Computed values

Compound  Space group  System  Theory  Result
2H-SiGe  -  -  DFT-PBEsol  harmonic mean of the directional hole effective masses 0.151 m0
CaZn2P2  P-3m1, trigonal  -1% biaxial strain in the (0001) plane  DFT-PBEsol  harmonic mean of the directional hole effective masses 0.218 m0; strain energy 2.352 meV/atom; half-trace of the in-plane stress tensor (compression negative) -1.922 GPa
MgGe3O7  C2, monoclinic  -  vdW-DF-cx  harmonic mean of the directional hole effective masses 4.008 m0
cesium strontium chloride  Cmcm, orthorhombic  +1.5% biaxial strain in the (100) plane, other dimensions held  DFT-PBEsol  harmonic mean of the directional hole effective masses 1.784 m0; strain energy 1.026 meV/atom; half-trace of the in-plane stress tensor (compression negative) 0.725 GPa